{"compound": "Y₆InTe₅", "space_group": "C2/m", "system": "neutral v_Y center (site 1 of 2), 36-atom supercell", "method": "DFT-LDA", "density of states N(E) averaged over approximately EF ± 0.4 eV [states/eV per atom]": 0.393}
{"compound": "Pd₇Cu₄Ga", "space_group": "P-3m1", "system": "Pt_Pd center (next to 6 Cu and 8 Pd), 1 of 21 replaced", "method": "HSE06 hybrid DFT", "density of states N(E) averaged over approximately EF ± 0.4 eV [states/eV per atom]": 0.297}
{"compound": "Ti₆Cu₄In₃Pb₃", "space_group": "Amm2", "method": "r2SCAN+rVV10", "density of states N(E) averaged over approximately EF ± 0.4 eV [states/eV per atom]": 0.625}
{"compound": "MgY₂Rh₃", "space_group": "P-3m1", "system": "Pd_Rh center (next to 4 Mg and 4 Y), 1 of 18 replaced", "method": "DFT (PBEsol)", "density of states N(E) averaged over approximately EF ± 0.4 eV [states/eV per atom]": 0.351}
{"compound": "La₃BiO", "space_group": "R-3m", "system": "S_O center, 1 of 9 replaced", "method": "DFT (PBEsol)", "density of states N(E) averaged over approximately EF ± 0.4 eV [states/eV per atom]": 1.044}
{"compound": "MgSn₃", "space_group": "I4/mmm", "method": "BEEF-vdW", "density of states N(E) averaged over approximately EF ± 0.4 eV [states/eV per atom]": 0.501}
{"compound": "La₆Sn₂NO", "space_group": "Fm-3m", "method": "r2SCAN meta-GGA", "density of states N(E) averaged over approximately EF ± 0.4 eV [states/eV per atom]": 0.748}
{"compound": "La₆In₂NF", "space_group": "Fm-3m", "system": "Ge_In center, 1 of 8 replaced", "method": "r2SCAN meta-GGA", "density of states N(E) averaged over approximately EF ± 0.4 eV [states/eV per atom]": 0.726}
{"compound": "pentaniobium trisilicide", "space_group": "I4/mcm", "system": "Au_Nb center (11-fold site), dopant: Au, 10%", "method": "r2SCAN+SOC", "density of states N(E) averaged over approximately EF ± 0.4 eV [states/eV per atom]": 0.419}
{"compound": "SnSi3", "space_group": "Pm", "system": "neutral Si vacancy (site 9 of 9), 24-atom cell", "method": "HSE06 hybrid DFT", "density of states N(E) averaged over approximately EF ± 0.4 eV [states/eV per atom]": 0.135}
{"compound": "Pt₂Al₃", "space_group": "P-3m1", "system": "Ga_Pt center, 1 of 18 replaced", "method": "optB86b-vdW", "density of states N(E) averaged over approximately EF ± 0.4 eV [states/eV per atom]": 0.170}
{"compound": "Sn₅Ge₅Si₂", "space_group": "Cm", "system": "neutral v_Si center (site 2 of 2), 36-atom supercell", "method": "optB88-vdW", "remark": "doubtful: a label or description may not fit the structure that was computed", "density of states N(E) averaged over approximately EF ± 0.4 eV [states/eV per atom]": 0.206}
{"compound": "Ta₅Si₃N", "space_group": "P6₃/mcm", "system": "vanadium substitutional on Ta (17-fold site), dopant: V, 10%", "method": "DFT (PBEsol)", "density of states N(E) averaged over approximately EF ± 0.4 eV [states/eV per atom]": 0.415}
{"compound": "ZrTi₂NiSi₄", "space_group": "Pm", "method": "vdW-DF2", "density of states N(E) averaged over approximately EF ± 0.4 eV [states/eV per atom]": 0.608}
{"compound": "MnFe9CoPt", "space_group": "P4mm", "method": "r2SCAN meta-GGA", "density of states N(E) averaged over approximately EF ± 0.4 eV [states/eV per atom]": 0.586, "near-EF spin polarization [%]": -53.06, "largest local magnetic moment (spin contribution) [μ_B]": 3.343}
{"compound": "MgHfZn₁₁", "space_group": "P-1", "system": "Ag_Zn center (site 5 of 7), 1 of 22 replaced", "method": "DFT (PBEsol)", "density of states N(E) averaged over approximately EF ± 0.4 eV [states/eV per atom]": 0.243}
{"compound": "hafnium(IV) telluride", "space_group": "P6₃mc", "system": "neutral Hfᵢ center, 24-atom supercell", "method": "r2SCAN+D3(BJ)", "density of states N(E) averaged over approximately EF ± 0.4 eV [states/eV per atom]": 0.413}
{"compound": "fluorite-type PtSn₂", "space_group": "Fm-3m", "system": "Ga_Pt center, 1 of 8 replaced", "method": "DFT (PBEsol)", "remark": "doubtful", "density of states N(E) averaged over approximately EF ± 0.4 eV [states/eV per atom]": 0.447}
{"compound": "NiPt", "space_group": "C2/m", "system": "Ag substituting for Ni (next to 4 Ni and 8 Pt), 1 in 16", "method": "r2SCAN meta-GGA", "density of states N(E) averaged over approximately EF ± 0.4 eV [states/eV per atom]": 0.987, "near-EF spin polarization [%]": -50.74, "total magnetic moment per cell [μ_B]": 17.84, "largest local magnetic moment (spin contribution) [μ_B]": 0.998}
{"compound": "MgSc3Pd12", "space_group": "P4/mmm", "system": "neutral Pd vacancy (site 3 of 5), 32-atom cell", "method": "DFT (PBEsol)", "density of states N(E) averaged over approximately EF ± 0.4 eV [states/eV per atom]": 0.737}
{"compound": "Pt₄PdAu", "space_group": "P4/mmm", "system": "neutral v_Au center, 24-atom supercell", "method": "BEEF-vdW", "density of states N(E) averaged over approximately EF ± 0.4 eV [states/eV per atom]": 1.496}
{"compound": "LaPt3Al2", "space_group": "P6/mmm", "method": "HSE06 hybrid DFT", "density of states N(E) averaged over approximately EF ± 0.4 eV [states/eV per atom]": 0.290}
{"compound": "Ta₂Nb₂MoP₅", "space_group": "P-6m2", "system": "Pb_Ta center, 1 of 6 replaced", "method": "r2SCAN+SOC", "density of states N(E) averaged over approximately EF ± 0.4 eV [states/eV per atom]": 0.336}
{"compound": "Ta₂W₂SSe₇", "space_group": "Pm", "method": "HSE06 hybrid DFT", "density of states N(E) averaged over approximately EF ± 0.4 eV [states/eV per atom]": 0.342}